Calculated properties

Crystal	Space group	Functional	Result
NaLiMg4In2Se8	Pm	GGA-PBEsol	average volume per atom 27.0 Å³ per atom
Ta2NbV2N5	P3m1	PBEsol+DMFT	largest long-lived d-shell local moment in the paramagnetic state 0.000 μB; maximum equal-time d-shell moment 1.683 μB